Computed values

formula; space group; system; functional; remark; result
amorphous InGaZnO4; -; O atom (neighbours Zn at 1.96 Å (which has 5 O), In at 2.04 Å (5 O), In at 2.13 Å (6 O)), defect-free, quenched sample 1, rearranged to a lower form, 1 eV broadening, energy scale calibrated to ZnO's measured peak; r2SCAN with half a core hole; "such values missed their lab check; a learned potential made the glass"; "leading-edge position of the O K-edge XAS at σ_abs = 0.25 Mb 531.43 eV; centre of gravity of the oxygen K-edge X-ray absorption spectrum over 528–548 eV 538.41 eV; energy position of peak 1 of 2 in the O K-edge X-ray absorption near-edge structure 534.5 eV; O K-edge XAS peak position (peak 2 of 2) 538.8 eV"
gas-phase reaction Te(OSiMe3)2 → Te(OSiMe3) + OSiMe3; -; -; r2SCAN-D4//PBE0-D3(BJ); not checked against measurements; bond dissociation enthalpy at 298 K 276.6 kJ/mol
(CH3)3CNH2* dissociation to CH3C(CH2)(CH3)NH2* + H* at the (111) surface of nickel; -; -; optB88-vdW//rev-vdW-DF2; the same calculation in rev-vdW-DF2 missed its lab check; "activation barrier relative to the adsorbed reactant 0.89 eV; apparent activation barrier, referenced to the gas-phase reactant -0.44 eV"
a Si dangling bond (backed by three Si) near the interface of SiO2 on Si(001); -; 0.7 Å into the Si from interface 2, total charge 0, reaction: Si-H → bare Si + H on a nearby anion; HISS + transition-state theory with a kT/h prefactor; "one path at one site in one model; the same calculation in HSE06 missed its lab check"; "log10 of the zero-point-energy-corrected forward reaction frequency in Hz (s⁻¹) at 125 °C -20.2; log10 of the zero-point-energy-corrected forward reaction frequency in Hz (s⁻¹) at 400 °C -6.4"
SiMe4 adsorbed on bare AlN(10-10); -; coverage 1.08 per nm², reacted: split into SiC3H9 (on Al and N) and CH3 (on Al), 1 Si-C bond opened; ωB97M-V//r2SCAN+rVV10; "not checked against measurements; other products may be lower"; reaction energy for chemisorption from the gas, with reaction at the surface (negative = exothermic) -2.43 eV
alpha-tin monoxide; P4/nmm, No. 129; Mo_Sn defect; HSE06; "an unsure finite-size correction; less sure for a partly filled d or f shell; a charge may not be stable; this method missed its lab check"; "(+1/0) charge transition level above the VBM 0.10 eV; (+1/0) charge transition level below the CBM 0.24 eV"
the aqueous cleavage of the Si-O bond of Si(CH3)2(OSi(CH3)3)-OSi(CH3)3 by OH⁻; -; 3 further explicit waters, etchant at 1 mol/L, associative path; ωB97M-V/SMD//B3LYP-D4; this method missed its lab check; "Gibbs free energy of the reactant complex relative to the separated reactants at 25 °C 29.2 kJ/mol; ΔG_IM relative to the sum of the isolated reactants (adduct intermediate, T = 25 °C) 80.0 kJ/mol; Gibbs free energy of TS2 (Si–O bond cleavage) relative to the separated reactants at 25 °C 87.4 kJ/mol; free energy of the product complex with respect to the isolated reactants at 25 °C 13.1 kJ/mol"
clean (110) surface of tungsten; -; "reaction Hf(NEtMe)4 → Hf(NEtMe)3* + NEtMe* (Hf(NEtMe)4 = tetrakis(ethylmethylamido)hafnium) at a full inhibitor layer of bis(dimethylamino)dimethylsilane (bound by SiMe2(NMe2)2 → SiC4H12N* + C2H6N*; 1.3 per nm²), 1.48 nm² cell"; r2SCAN+rVV10; "an unconfirmed saddle; the inhibitors move aside, over an unknown barrier"; "length of the reacting Hf–N bond in the transition-state structure 2.74 angstrom; length of the reacting Hf–W bond in the transition-state structure 4.41 angstrom; length of the reacting N–W bond in the transition-state structure 3.05 angstrom"
bare TiN(100) surface; -; "reaction WCl5 → WCl4* + Cl* at a full inhibitor layer of acetylacetone (enol) (bound by Hacac → C5H7O2* + ½ H2; 3.4 per nm²), 1.78 nm² cell"; optB88-vdW//r2SCAN+rVV10; "not checked against measurements; the adsorbed precursor is ionized, so this holds only at about one per cell"; surface reaction barrier starting from the adsorbed state 1.72 eV
Hf(NEt2)4 adsorbed on amorphous SiO2 with 4.1 Si-CH3 per nm²; -; coverage 0.34 per nm², intact; r2SCAN+rVV10; "not checked against measurements; one small patch, and a learned potential made the glass"; adsorption energy E_ads (negative = exothermic) -0.82 eV
gas-phase dissociative electron attachment e⁻ + PdCp(allyl) → Pd(allyl) + Cp⁻; -; -; B2GP-PLYP-D3(BJ)//ωB97X-D3(BJ); not checked against measurements; thermochemical threshold at 0 K 1.63 eV
wurtzite AlN doped with La (16.7% of all cation sites), with the dopants filling adjacent c-planes in sequence; -; stress-free, Al40La8N48 cell, lowest unconstrained path found for polarization reversal in 48 formula units; r2SCAN+rVV10; the saddle is unconfirmed; "V_TS per cation 23.90 Å^3; c/a ratio in the transition-state geometry 1.658; calculated band gap (at the transition state) 1.9 eV"
N on O's site in amorphous In-Zn oxide (In:Zn = 1:3); -; at an O site originally bonded to Zn at 1.92 Å, Zn at 2.15 Å, In at 2.17 Å, In at 2.43 Å; HISS; "a learned potential made the glass; not checked against measurements, and a related check on crystals missed; one site in one model; includes a lasting rearrangement of the glass"; "(+1/-1) charge transition level below the CBM 1.08 eV; (+1/-1) charge transition level above the VBM 1.87 eV"
gas-phase reaction CoCp(CO)2 + C6H5OH → Co(OC6H5)(CO)2 + CpH; -; "second reactant: a molecular model of a phenolic hydroxyl; surface modeled: an oxidised carbon mask, or a resist"; ωB97M-V//ωB97X-D3(BJ); "not checked against measurements; a ground state's spin is unsure"; "ΔH_rxn at 298 K 110.2 kJ/mol; reaction Gibbs energy Δ_rG at 100 °C and 1 bar 94.6 kJ/mol; reaction Gibbs energy Δ_rG at 200 °C and 1 bar 91.5 kJ/mol; reaction Gibbs energy Δ_rG at 300 °C and 1 bar 88.5 kJ/mol; reaction Gibbs energy Δ_rG at 400 °C and 1 bar 85.7 kJ/mol"
HfO2 in non-crystalline form; -; reaction Hf-O + H2O → Hf-OH + H-O of one molecule with one Hf-O bond, at one 2.2 Å bond picked as typical, with the attacked Hf bonded to 6 O, and the leaving O to 4 Hf at angles of 99°, 102° and 105° to the bond, with the molecule beside it, before it reacts; r2SCAN+rVV10; "a learned potential made the glass; other bonds change too"; "QTAIM charge of the attacked Hf center 2.63 e; Bader charge on the leaving O atom -1.35 e; Bader effective charge of the O atom originating from the molecule -1.33 e; q_Bader(transferred H) 0.67 e"
gaseous RhCp(N2); -; name: (cyclopentadienyl)(dinitrogen)rhodium; r2SCAN-D4//ωB97X-D3(BJ); not checked against measurements; vertical photodetachment energy of the anion 1.41 eV
amorphous Si3N4 film surface with NH2 and NH site densities of 4.3 and 4.3 nm⁻², respectively; -; "reaction N-H* + Ru(EtCp)2 → N-Ru(EtCp)* + EtCpH (Ru(EtCp)2 = bis(ethylcyclopentadienyl)ruthenium) at a full inhibitor layer of acetic acid (bound by AcOH + NH2* → C2H3O2* + NH3; 4.3 per nm²), 1.16 nm² cell, gas at 10 Pa"; transition-state theory on ωB97M-V//r2SCAN+rVV10; "not checked against measurements; a spectator ligand has slipped on or left its metal; its edge-sharing tetrahedra may be unusually reactive; one patch of a glass that a learned potential made; the slab has a lower form; with estimated vibrations"; "Arrhenius activation energy of the surface reaction starting from the adsorbed state at 250 °C 3.34 eV; log10 of the first-order rate constant for reaction of the adsorbed species, in s⁻¹, at 250 °C -19.2; base-10 logarithm of the reverse rate coefficient in s⁻¹ at 250 °C 4.6; log10 of the reactive sticking coefficient at 250 °C -29.0"
Ta at the (10-13)[1-210] symmetric tilt grain boundary in hcp Ru; -; substituting for Ru, 1.5 solute atoms per nm²; LAK + Landauer transport; "the same calculation in r2SCAN missed its lab check on pure metals' clean boundaries; may not be converged"; "solute-induced increase in specific grain boundary resistance 0.069 fΩ m²; RA product 0.387 fΩ m²; R̄ 40.7 %; ballistic Landauer conductance per unit area 1.051 ×10¹⁵ S/m²"
gas-phase reaction Mg(NH2)2⁻ → Mg(NH2)⁻ + NH2; -; -; ωB97M-V//ωB97X-D3(BJ); not checked against measurements; energy change on dissociation at 0 K 2.63 eV
Ni grain-boundary diffusion in fcc Cu along the Σ5 (310)[001] symmetric tilt boundary; -; -; RPBE; the same calculation in r2SCAN missed its lab check; "substitutional nickel energy relative to the most stable nickel state there 0.00 eV; energy of the Ni–vacancy pair on the Cu lattice sites above the Ni ground-state configuration there 0.58 eV; ΔE of the Ni interstitial or interstitialcy vs. the most stable Ni configuration there 0.27 eV"
surface dissociation step CH3CCH3* + * → CH3CCH2* + H* on Ni/Si-terminated NiSi(111); -; -; rev-vdW-DF2; not checked against measurements; reaction energy with each species adsorbed separately -0.97 eV
single H trapped at an O vacancy in amorphous In–Ga–O with an In:Ga cation ratio of 1:5; -; mean over sites; HSE06 + transition-state theory with r2SCAN prefactors; "a learned potential made the glass; not checked against measurements"; "order of magnitude (log10) of the per-second rate of the lowest-barrier H hop among the metals at 100 °C, charge state +1 -6.5; order of magnitude (log10) of the per-second rate of the lowest-barrier H hop among the metals at 250 °C, charge state +1 -0.9; order of magnitude (log10) of the per-second rate of the lowest-barrier H hop among the metals at 400 °C, charge state +1 2.2"
bare Ir(111); -; "surface Ir atom (bonded to 9 Ir, and to O of the adsorbate; 0.1 Å above the adsorbate-free surface's top heavy atom) beside intact adsorbed MoO2Cl2, coverage 0.98 per nm²"; RPBE ΔSCF on r2SCAN+rVV10 geometries; "its lab check passed, but had no case like this; partly dissociated, with a bond stretched by over 18%; at best metastable, as a reacted form is lower"; "Ir 4f7/2 core-level binding energy relative to E_F (calibrated against one experimental peak) 60.76 eV; Ir 4f7/2 CLS relative to the substrate component -0.05 eV"
pristine aluminum (111) substrate; -; "surface Al atom (bonded to 3 Al, and to 2 O of the adsorbate; 0.9 Å above the adsorbate-free surface's top heavy atom) beside the adsorbed product of the step MoO2Cl2 → MoOCl2* + O*, coverage 0.91 per nm²"; RPBE ΔSCF on r2SCAN+rVV10 geometries; "its lab check passed, but had no case like this; the product may have lower forms"; "Al 2p3/2 core-level binding energy relative to E_F (calibrated against one experimental peak) 73.54 eV; Al 2p3/2 CLS relative to the substrate component 0.89 eV"